Computed values

| Crystal | Space group | Case | Functional | ¹¹B nuclear quadrupole coupling eQV_zz/h [MHz] | η_EFG | N↑ − N↓ in the atom's Voronoi cell [electrons] | s-orbital spin population in the atom's PAW sphere [electrons] | Local p-channel spin population (PAW-sphere projection) [electrons] |
|---|---|---|---|---|---|---|---|---|
| h-BN | P63/mmc | C on N's site next to C on N's site, at the measured lattice, charge -1, spin 1/2, about C2v symmetry, nucleus: B with 1 N at 1.47 Å and 2 C at 1.48 Å, 1.48 Å from the atom with the most spin | HSE06 | 3.99 | 0.52 | -0.038 | -0.006 | -0.034 |